Simulation summary

At the ωB97M-V//r2SCAN+rVV10 level, the reaction O-H* + HfCp2Cl2 → O-Hf(C5H5)Cl2* + CpH (HfCp2Cl2 = dichlorobis(cyclopentadienyl)hafnium) on amorphous SiO2 with 4.1 OH/nm² (1.45 nm² cell) (remark: r2SCAN+rVV10 missed its lab check on barriers; a higher saddle may lie on the way; one patch of a glass that a learned potential made; the slab has a lower form) shows an ETS − E(separated reactants) of 0.19 eV.
At the optB88-vdW//r2SCAN+rVV10 level, the reaction Ta(NMe2)5 → Ta(NMe2)4* + NMe2* (Ta(NMe2)5 = pentakis(dimethylamido)tantalum) at a full inhibitor layer of bis(dimethylamino)dimethylsilane (bound by SiMe2(NMe2)2 → SiC4H12N* + C2H6N*; 1.3 per nm²), less one molecule per cell, on clean tungsten (110) surface (1.48 nm² cell) (remark: not checked against measurements) shows an ETS − E(separated reactants) of -0.05 eV, a transition-state destabilization by the inhibitor (positive if raised), inhibited minus uninhibited surface at their respective best sites of 1.90 eV and a final-state energy with products adsorbed, relative to reactants at infinite separation of -1.72 eV.
According to optB88-vdW//r2SCAN+rVV10, the reaction AlMe3 → C3H8Al* + H* (by C-H scission; AlMe3 = trimethylaluminium) at a full inhibitor layer of butanethiol (bound by BuSH → C4H9S* + ½ H2; 5.7 per nm²) on clean ruthenium (0001) surface (1.57 nm² cell) (remark: not checked against measurements; a higher saddle may lie on the way; other bonds change too; the inhibitors move aside, over an unknown barrier; the top may be a constrained point on the way into the layer) has an ETS − E(separated reactants) of 2.21 eV and a transition-state destabilization by the inhibitor (positive if raised), inhibited minus uninhibited surface at their respective best sites of 3.31 eV.
According to rev-vdW-DF2//r2SCAN+rVV10, the reaction [CH3O3S]* + MoO2Cl2 → Cl* + [CH3O3S]MoO2Cl at a full inhibitor layer of methanesulfonic acid (bound by MeSO3H + NH2* → CH3SO3* + NH3; 3.4 per nm²) on amorphous Si3N4 with 4.3 NH2 and 4.3 NH per nm² (1.16 nm² cell) (remark: not checked against measurements; from a constrained structure, not a true saddle; its edge-sharing tetrahedra may be unusually reactive; one patch of a glass that a learned potential made; the slab has a lower form) has an ETS − E(separated reactants) of 1.78 eV and a barrier height measured from the adsorbed state of 2.36 eV.